{"formula": "gaseous Fe(CO)3(NH3)⁺", "case": "quartet, cation of: amminetricarbonyliron", "xc": "ωB97X-D3(BJ)", "remark": "a ground state's spin is unsure", "Fe-C distance (center to ligand) [Å]": 2.005, "Fe-N distance [Å]": 2.115, "C-Fe-C angle [degrees]": 109, "C-Fe-N angle [degrees]": 110}
{"formula": "gaseous Fe(CO)(NO)2⁻", "case": "doublet, anion of: carbonyldinitrosyliron", "xc": "ωB97X-D3(BJ)", "Fe-C distance [Å]": 1.854, "Fe-N distance (center to ligand) [Å]": 1.742, "smallest C-Fe-N angle [degrees]": 114, "largest C-Fe-N angle [degrees]": 115, "N-Fe-N angle [degrees]": 131}
{"formula": "gaseous Fe(CO)⁻", "case": "quartet, anion of: carbonyliron", "xc": "ωB97X-D3(BJ)", "Fe-C distance [Å]": 1.778}